Task: estimate the PBEsol on HSE06 geometries result for B on Si's site next to F on C's site in 4H-SiC [P63mc] (4H polytype, charge +1, spin 1/2, on the hexagonal site of Si and the quasi-cubic site of C, about C1 symmetry, nucleus: Si with 4 C at 1.88 to 1.89 Å, 2.89 Å from the atom with the most spin) (remark: this charge is never the stable one; the isotropic part lacks core polarization).
Answer: ²⁹Si isotropic hyperfine coupling constant -27.2 MHz and axial component b of the ²⁹Si hyperfine tensor (A∥ = a + 2b) -1.26 MHz